First-principles data

In the lab, undoped BeO (P63mc) shows a band gap of 10.6 eV. DFT-HSE06 predicts that a neutral O vacancy in BeO (P63/m) (36-atom cell) has a calculated largest spacing between adjacent energy levels near the Fermi level of 5.083 eV and a calculated HOMO-LUMO energy gap ΔEHL of 5.083 eV.
DFT-PBEsol predicts that the (0001) surface of BaSn3 (P63/mmc) (8.1 Å film) has a surface energy per unit area of 0.56 J/m2.
PET-OMat-S (machine-learned potential) predicts that substitutional Ni on the Cu site in tetragonal Cu2V3 (I4/mmm) (substitution level 1/10) has a substitution energy of -0.46 eV.
DFT (LDA) gives a (11-20)-oriented surface of rhombohedral CdHg4Se2Te3 (R3m) (d_slab = 9.0 Å) a calculated smallest valence-to-conduction band gap at the same k-point of 0.949 eV.
DFT-r2SCAN predicts that substitutional Br on the Ru site in FeSi-type ruthenium monosilicide (P213) (substitution level 1/16) has a length of lattice vector a of 4.731 Å, a mean dopant–neighbour distance over the 13 closest atoms of 2.825 Å and a ΔV/V (per-atom volumes) of 1.656 %.
HSE03 predicts that a (010)-oriented surface of monoclinic BrCaI2K (P21/m) (d_slab = 9.1 Å) has a calculated E_gap of 4.54 eV.
DFT-HSE06 gives a (001) film of AuBiO2 (about 12 Å thick (on the ordered crystal's own axes), with Sb for the outermost Bi) an EA of 3.46 eV.
r2SCAN+SOC gives substitutional Zn on the Sn site (site 3 of 3) in monoclinic BiMg6Sn5 (C2/m) (substitution level 1/10) a substitution energy of 0.12 eV.
DFT-r2SCAN gives substitutional Cl on the S site (site 1 of 2) in monoclinic S2SeTe2Zn5 (Cm) (substitution level 1/6) a substitution energy of 1.68 eV.
DFT-HSE06 gives a (10-11)-oriented surface of rhombohedral Co6V7 (R-3m) (d_slab = 8.0 Å) (remark: doubtful: it includes the strain energy of another functional's geometry) a surface energy per unit area of 3.27 J/m2.
DFT-PBEsol gives tetragonal BiNbZr2 (P4/mmm) a second-order elastic constant C13 of 79.22 GPa, a second-order elastic constant C33 of 184.8 GPa, a second-order elastic constant C44 of 55.79 GPa, a ν (Hill average) of 0.297, a polycrystalline longitudinal sound velocity of 4.548 km/s and a transverse sound velocity vt of the polycrystalline aggregate of 2.445 km/s.
CAM-B3LYP gives BaBr2 (P31m) a calculated largest spacing between adjacent energy levels near the Fermi level of 7.993 eV and a calculated HOMO-LUMO energy gap ΔEHL of 7.993 eV.
DFT-PBEsol predicts that substitutional Pb on the Sb site (5-fold site) in tetragonal La2Rh4Sb3Zr (P-4m2) (substitution level 1/9) (remark: doubtful: it relaxed to a cell whose proportions differ from the given one's by over 8%) has a near-Fermi-level density of states (DOS, window half-width ≈ 0.4 eV) of 0.716 states/eV per atom.
DFT-r2SCAN predicts that a (010)-oriented surface of orthorhombic Br3ClPdTl2 (Amm2) (d_slab = 15.2 Å) has a calculated smallest valence-to-conduction band gap at the same k-point of 1.176 eV.
DFT (LDA) gives a (101)-oriented surface of tetragonal AlAu4Y5 (P4/mmm) (d_slab = 13.9 Å) (remark: doubtful: it includes the strain energy of another functional's geometry) a surface energy per unit area of 1.72 J/m2.
SevenNet-0 (machine-learned potential) predicts that tetragonal F3HZr4 (I-42m) (remark: doubtful: it relaxed to a cell whose proportions differ from the given one's by over 8%) has an ω_max(Γ) of the simulation cell of 1183 cm^-1 and a mixing energy relative to ZrH and ZrF in the P42/mmc structure of 8.552 meV/atom.